Crystal & Space group & Case & Method & Remark & Result \\
\hline
o-HfO₂ & Pca2₁, no. 29 & point defect Mg_Hf, M_tot = 0 μ_B at q = 0, M_tot = 1 μ_B at q = -1 & HISS & one charge is never the lowest (negative U); one vibration describes it poorly; from an extrapolated curve; such values missed their lab check & Huang–Rhys factor in charge state 0, starting from the geometry of charge state -1 46 \\
diamond cubic Si & - & Ag_Si–Hᵢ pair, charge 0, spin 1, about C3v symmetry, nucleus: Si with 4 Si at 2.34 to 2.36 Å, 3.71 Å from the atom with the most spin, mean of 9 alike & DD-PBE0 on HSE06 geometries & not fully relaxed; the isotropic part lacks core polarization & Fermi-contact hyperfine coupling a for silicon-29 -8.90 MHz; silicon-29 dipolar hyperfine coupling constant (A∥ − A_iso)/2 -1.95 MHz \\